Computed values

## dangling bond of C3≡Si• type near the SiO2/4H-SiC(1-100) interface, 0.3 Å into the 4H-SiC from interface 2, total charge 0, reaction: Si• + H2 → Si-H + H
HISS results
remark: one path at one site in one model; the same calculation in HSE06 missed its lab check
energy of the initial state relative to the neutral dangling bond alone and H2 in the gas: 0.15 eV
energy of the transition state relative to the neutral dangling bond alone and H2 in the gas: 0.84 eV
reaction energy from separated reactants to separated products: 0.66 eV